Computed values

PdTaNbS4Se2 (space group Cm); r²SCAN+D3(BJ); mean bond length at the Ta site for 7-fold coordination: 2.534 Å; mean bond length at the Nb site for 7-fold coordination: 2.542 Å